Simulation summary

Task: estimate the r2SCAN meta-GGA result for V_Ru-V_Al divacancy in ruthenium aluminide (space group #221) (remark: not checked against measurements; its lowest form is 2 × Ru vacancy plus Ru on Al's site; a lower path may exist; uses lower magnetic states in which it wasn't relaxed).
Answer: volume of migration -6.3 Å³ and magnitude of the imaginary frequency at the saddle point 1.8 THz

Task: estimate the r2SCAN meta-GGA result for interstitial Rh in RhSi (space group P213) (remark: not checked against measurements).
Answer: volume of migration -0.7 Å³, effective attempt frequency ν* from the Vineyard formula 80 THz and magnitude of the imaginary frequency at the saddle point 1.7 THz

Task: estimate the r2SCAN meta-GGA result for interstitial Ru (Ruᵢ) in Ru₂Al₃ (space group #139) (remark: not checked against measurements; a lower path may exist; uses lower magnetic states in which it wasn't relaxed).
Answer: migration volume along c 1.7 Å³, harmonic TST attempt frequency (Vineyard) for hops along c 1.9 THz and modulus of the saddle-point imaginary phonon frequency for c-axis migration 1.5 THz

Task: estimate the r2SCAN meta-GGA result for substitutional Si on the Ti sublattice paired with a single Ti vacancy in titanium monosilicide (space group #62) (remark: not checked against measurements; its lowest form is 2 × Ti vacancy plus Si interstitial; a lower path may exist; uses lower magnetic states in which it wasn't relaxed).
Answer: migration volume along b 2.7 Å³, Vineyard prefactor for migration along b 28 THz and absolute value of the imaginary vibrational frequency of the transition state for the hop along b 3.0 THz

Task: estimate the r2SCAN meta-GGA result for V_Ca-V_Si divacancy in calcium disilicide (space group #166) (remark: not checked against measurements; a lower path may exist; uses lower magnetic states in which it wasn't relaxed).
Answer: migration volume along c 26.8 Å³, harmonic TST attempt frequency (Vineyard) for hops along c 2.2 THz and modulus of the saddle-point imaginary phonon frequency for c-axis migration 3.4 THz

Task: estimate the r2SCAN meta-GGA result for interstitial Si (Siᵢ) in pentamolybdenum trisilicide (space group #140) (remark: not checked against measurements).
Answer: migration volume along c 1.1 Å³, harmonic TST attempt frequency (Vineyard) for hops along c 0.59 THz and modulus of the saddle-point imaginary phonon frequency for c-axis migration 1.4 THz

Task: estimate the r2SCAN meta-GGA result for substitutional Nb on the Al sublattice paired with a single Al vacancy in niobium trialuminide (space group #139) (Strukturbericht D0_22) (remark: not checked against measurements; uses lower magnetic states in which it wasn't relaxed).
Answer: in-plane migration volume ΔVm (basal plane) 1.3 Å³, harmonic TST attempt frequency (Vineyard) for basal-plane hops 16 THz and magnitude of the imaginary frequency at the saddle point for basal-plane migration 3.8 THz

Task: estimate the r2SCAN meta-GGA result for substitutional Lu on the Si sublattice paired with a single Si vacancy in lutetium monosilicide (space group #63) (remark: not checked against measurements).
Answer: migration volume along a 19.6 Å³, attempt frequency for hops along the a axis (Vineyard theory) 4.0 THz and magnitude of the unstable-mode frequency at the saddle point along the a direction 1.7 THz